DFT results

r2SCANh run on Al₁₅Ga₁₆InAs₃₂ [I4̄2m, tetragonal] finished: net spin moment = 0.00 μB per atom
r2SCAN+rVV10 run on WRb₂Se₄ [Pnma, orthorhombic] finished: net spin moment = 0.00 μB per atom
DFT-r2SCAN run on Al₅Cu₆ [Cmm2, orthorhombic] finished: net spin moment = 0.00 μB per atom
HSEsol run on Ba2SrTeO6 [R-3] finished: net spin moment = 0.00 μB per atom
HSEsol run on Al₁₅BiAg₁₆Te₈Se₂₄ [P1, triclinic] finished: net spin moment = 0.00 μB per atom
DFT-r2SCAN run on AlMo₂Nb₂C₃ [P6₃/mmc, hexagonal] finished: net spin moment = 0.00 μB per atom
revTPSS run on ZrTiN [Pmmn] finished: net spin moment = 0.00 μB per atom
DFT-r2SCAN run on Mg3Ag3Au2 [Pmmm] finished: net spin moment = 0.00 μB per atom
DFT-r2SCAN run on SnSc₁₆Ge₁₅O₅₆ [R3̄m, rhombohedral] finished: net spin moment = 0.00 μB per atom
r2SCAN+rVV10 run on β-LiAsSe₂ finished: net spin moment = 0.00 μB per atom
DFT-r2SCAN run on MgSO₃ [R3̄, rhombohedral] finished: net spin moment = 0.00 μB per atom
r2SCANh run on Sn₃GeTe₄ [R3m, rhombohedral] finished: net spin moment = 0.00 μB per atom
DFT-r2SCAN run on Au₃Dy₃P₄ [I4̄3d, cubic] (remark: 4f moments left out) finished: net spin moment = 0.00 μB per atom
r2SCAN+U+rVV10 run on CrICl2 [C2/m] finished: net spin moment = 0.00 μB per atom
DFT-r2SCAN run on YbLiO₂ [I4₁/amd, tetragonal] (remark: the magnetic order is undecided) finished: net spin moment = 0.25 μB per atom
DFT-r2SCAN run on Ag₂Pu [P6/mmm, hexagonal] finished: net spin moment = 0.00 μB per atom
DFT-r2SCAN run on CaCu2S2 [P-3m1] finished: net spin moment = 0.00 μB per atom
DFT-r2SCAN run on Rh6CuAl5 [Cmmm] finished: net spin moment = 0.00 μB per atom
DFT-r2SCAN run on AgY₆S₄ [C2/m, monoclinic] finished: net spin moment = 0.00 μB per atom
DFT-r2SCAN run on TaCu₃Se₃S [R3m, rhombohedral] finished: net spin moment = 0.00 μB per atom
DFT-HSE06 run on BiGdO₃ [R3̄, rhombohedral] finished: net spin moment = 0.00 μB per atom
DFT-r2SCAN run on Cu₂PdHf [Pmmn, orthorhombic] finished: net spin moment = 0.00 μB per atom
DFT-r2SCAN run on pyrochlore Sn₂Dy₂O₇ (remark: 4f moments left out) finished: net spin moment = 0.00 μB per atom
r2SCAN+U run on Ni₇SrGe₁₂O₃₂ [Cm, monoclinic] (remark: the magnetic order is undecided) finished: net spin moment = 0.04 μB per atom